compound & symmetry & case & theory & computed energy band gap [eV] \\
\hline
YRh2B2 & Fddd & on the lattice of CaRh2B2 & HSE06 & 0.00 \\
Cu$_2$WV & Cmmm & lattice fixed to that of VWIr$_2$ & HISS+SOC & 0.00 \\